Ag2AlGaSe4 (I-4); MACE-MPA-0 (machine-learned potential); bulk modulus K 48 GPa
ScInN2 (R-3m), (11-20) surface, 4.9 Å film; PBEsol; mean nearest-neighbor separation 2.187 Å; slab thickness between the outermost nuclei 3.278 Å; separation of the closest pair of atoms 2.089 Å